Computed values

SnGe2Si2 (P1) by PET-OMat-S (machine-learned potential) → incompressibility 60 GPa
monoclinic Sr3Pd2Sn3 (C2/m, No. 12) by PET-MAD-S 1.6 (machine-learned potential) → incompressibility 41 GPa